Simulation summary

[optB88-vdW//rev-vdW-DF2] reaction Ru(acac)2(CO)2* + H* → Ru(acac)(CO)2* + Hacac* on Ru(10-15) precovered with 8.9 H per nm², 1.69 nm² cell, Hacac: acetylacetone (enol), acac: acetylacetonate (remark: the same calculation in rev-vdW-DF2 missed its lab check on clean surfaces' barriers; DFT didn't follow the whole path): activation barrier with respect to the separately adsorbed reactants = 1.20 eV
[RPBE//rev-vdW-DF2] the reaction RhF6* + B* → RhF5* + BF* on Rh(111) precovered with 23.8 B per nm², 1.01 nm² cell (remark: the surface itself rearranges; the layer rearranges into a lower form than its reference; an adsorbed state may be short-lived; the layer has a lower arrangement that the search missed; the barrier may be too high, as the path starts above the reactants' lowest state; only an estimate, as no saddle converged; further bonds break past the saddle): activation barrier with respect to the separately adsorbed reactants = 2.09 eV
[rev-vdW-DF2] cyclo[CCCH2CHCCHCH2CH]_ad + O_ad → cyclo[CCCHCH2CHCCHCH]_ad + OH_ad on the (111) surface of Pt (remark: this method missed its lab check): activation barrier with respect to the separately adsorbed reactants = 1.49 eV
[r2SCAN+rVV10//rev-vdW-DF2] Al(CH3)3* + MoCl5* → Al(CH3)3Cl* + MoCl4* on Mo(111) (remark: the same calculation in rev-vdW-DF2 missed its lab check; only an estimate, as no saddle converged; further bonds break past the saddle; the top lies below the separated reactants or products): activation barrier with respect to the separately adsorbed reactants = 0.12 eV
[optB88-vdW//rev-vdW-DF2] reaction Ti(CH3)Cl3* + SiH3* → Ti(CH3)Cl2* + SiH3Cl* on Si/Ti-terminated C54-TiSi2(131) (axes a < b < c) (remark: the same calculation in rev-vdW-DF2 missed its lab check; the barrier may be too low, as DFT didn't follow the whole path): activation barrier with respect to the separately adsorbed reactants = 1.49 eV
[rev-vdW-DF2] MoF5* + SiI3* → MoF4* + SiFI3* on Si-terminated h-MoSi2(10-11) (remark: this method missed its lab check; the surface itself rearranges; an adsorbate has partly split; the path's real top is probably higher; only an estimate, as no saddle converged): activation barrier with respect to the separately adsorbed reactants = 1.79 eV
[optB88-vdW//rev-vdW-DF2] reaction Ir(EtCp)* + H* → Ir* + EtCpH* on Ir(100), EtCpH: 1-ethylcyclopentadiene (remark: the same calculation in rev-vdW-DF2 missed its lab check; only an estimate, as no saddle converged): activation barrier with respect to the separately adsorbed reactants = 2.85 eV
[optB88-vdW//rev-vdW-DF2] reaction AlH3* + CuCl* → AlH3Cl* + Cu* on Al/Cu-terminated θ-CuAl2(101) (remark: the same calculation in rev-vdW-DF2 missed its lab check): activation barrier with respect to the separately adsorbed reactants = 0.21 eV
[r2SCAN+rVV10//rev-vdW-DF2] elementary step SiH4(ads) + I(ads) → SiH3(ads) + HI(ads) on Si-terminated Mo3Si(110) at a precoverage of 5.9 I nm⁻², slab cell with a surface area of 1.35 nm² (remark: the same calculation in rev-vdW-DF2 missed its lab check on clean surfaces' barriers): activation barrier with respect to the separately adsorbed reactants = 1.15 eV
[r2SCAN+rVV10//rev-vdW-DF2] reaction CuCl* + Si(CH3)3* → Cu* + SiCl(CH3)3* on Cu(111) (remark: the same calculation in rev-vdW-DF2 missed its lab check; the path's real top is probably higher; only an estimate, as no saddle converged): activation barrier with respect to the separately adsorbed reactants = 1.64 eV
[r2SCAN+rVV10//rev-vdW-DF2] HfBr2* + H* → HfBr* + HBr* on the Si-terminated HfSi(210) surface (b < c < a) (remark: the same calculation in rev-vdW-DF2 missed its lab check; the saddle is mainly another motion than the bond's breaking): activation barrier with respect to the separately adsorbed reactants = 2.92 eV
[RPBE//rev-vdW-DF2] Me-amd* + CH3CH2OH* → HMe-amd* + CH3CH2O* on the Co(0001) surface, HMe-amd: N,N'-dimethylacetamidine, Me-amd: N,N'-dimethylacetamidinate: activation barrier with respect to the separately adsorbed reactants = 0.35 eV